Simulation summary

[r2SCAN+rVV10] (01-12) InF3, top In atom (originally bonded to 6 F) carrying 1 PEt3, 1.17 nm^2 surface supercell: Bader atomic charge of In = 2.00 e, total Bader charge of the ligands = 0.43 e, outward shift of the In atom = 0.23 Å, shortest In–surface bond length = 2.06 Å, number of bonds still linking the In atom to the surface = 5